Simulation summary

| crystal | space group | system | method | remark | result |
|---|---|---|---|---|---|
| Mg2CrRh5B2 | P4/mbm | Ga(B), 1 in every 8 substituted | DFT-r2SCAN | not the ground state | length of lattice vector a 9.423 Å; unit-cell edge length c 2.953 Å; average nearest-neighbor distance at the 6-coordinate dopant site 2.348 Å; relative change in mean atomic volume 2.509 % |
| CuAl2O4 | I41/amd | Mg(Cu), 1 in every 4 substituted | DFT-PBEsol | - | length of lattice vector a 5.723 Å; unit-cell edge length c 8.074 Å; average nearest-neighbor distance at the 4-coordinate dopant site 1.946 Å; relative change in mean atomic volume 0.294 % |
| Hf3NbAl2 | P-3m1 | Zr(Hf) (11-fold site), 1 in every 18 substituted | DFT-r2SCAN | - | length of lattice vector a 4.800 Å; unit-cell edge length c 5.738 Å; average nearest-neighbor distance at the 11-coordinate dopant site 2.994 Å; relative change in mean atomic volume 0.159 % |
| Hf2NbPd9 | P4/mmm | - | DFT-r2SCAN | - | length of lattice vector a 3.965 Å; unit-cell edge length c 11.94 Å |